r2SCAN gives an oxygen vacancy close to the interface between nitrided SiO2 and Si(001) (1.1 Å into the amorphous SiO2 from interface 1, at a site bonded to 2 Si) (remark: one site in one model; one charge is only metastable; the same calculation in HSE06 missed its lab check) an energy of the +2/+1 charge transition level above the valence-band maximum of silicon of -0.59 eV, an energy of the +2/0 charge transition level above the valence-band maximum of silicon of -1.59 eV and an energy of the +1/0 charge transition level above the valence-band maximum of silicon of -2.60 eV.

HSE06 predicts that V_N + H near the Si3N4/Si(001) interface (3.7 Å into the amorphous Si3N4 from interface 1) (remark: one site in one model; one charge is only metastable; the glass itself may hold the carrier; the passivant doesn't stay bonded at the defect; its depth differs with its charge; this method missed its lab check) has an energy of the +1/0 charge transition level above the valence-band maximum of silicon of -0.38 eV.

r2SCAN predicts that an O vacancy near the interface of ZrO2 on SiO2 on Si(001) (0.1 Å into the amorphous ZrO2 from interface 3, the second interface of SiO2 with ZrO2, at a site bonded to 1 Si + 2 Zr) (remark: one site in one model; one charge is only metastable; a lower structure may be missing; the same calculation in HSE06 missed its lab check) has an energy of the +2/0 charge transition level above the valence-band maximum of silicon of -0.10 eV.

HSE06 predicts that a near-interface Si dangling bond (back-bonds to 2 Si, 1 O) with its Si replaced by As, Al2O3 on Si(001) (0.6 Å into the Si from interface 2, the lower (001) face of Si against Al2O3) (remark: one site in one model; this method missed its lab check) has an energy of the -1/-2 charge transition level above the valence-band maximum of silicon of 0.99 eV.

r2SCAN gives an O vacancy with added S near the interface of HfO2 on Si(001) (0.3 Å into the amorphous HfO2 from interface 1, the upper (001) face of Si against HfO2) (remark: one site in one model; includes a wider rearrangement of the stack; the same calculation in HSE06 missed its lab check) an energy of the +2/0 charge transition level above the valence-band maximum of silicon of 0.31 eV.

TASK predicts that interstitial Si near the interface of HfO2/SiO2 on Si(001) (1.7 Å into the amorphous SiO2 from interface 2, the first interface of SiO2 with HfO2, bonded to 2 O at charge +2, bonded to 3 O + 1 Si at charge 0) (remark: one site in one model; includes a wider rearrangement of the stack; the defect moves or rebonds away from this site; not converged with the cell's size; the same calculation in HSE06 missed its lab check) has an energy of the +1/0 charge transition level above the valence-band maximum of silicon of 0.26 eV.

HISS predicts that a threefold-coordinated Sb bonded to two N and one O, in place of a Si dangling bond, near the Si4O5N2/Si(001) interface (4.1 Å into the amorphous Si4O5N2 from interface 1) (remark: one site in one model; one charge is only metastable; includes a wider rearrangement of the stack; the same calculation in HSE06 missed its lab check) has an energy of the 0/-1 charge transition level above the valence-band maximum of silicon of 1.61 eV.

r2SCAN predicts that a silicon vacancy close to the Si(001)/Si2N2O interface (9.0 Å into the Si from interface 2, at a site bonded to 4 Si) (remark: one site in one model; one charge is only metastable; a nearby site is lower; a lower state of another sort isn't counted; the same calculation in HSE06 missed its lab check) has an energy of the +2/+1 charge transition level above the valence-band maximum of silicon of -0.21 eV.